anisotropic Eliashberg theory in r²SCAN predicts that Nb2B (space group Cmcm) (spin-orbit: if heavy) has an anisotropic Eliashberg Tc (r2SCAN, with any spin-orbit correction) of 0.8 K.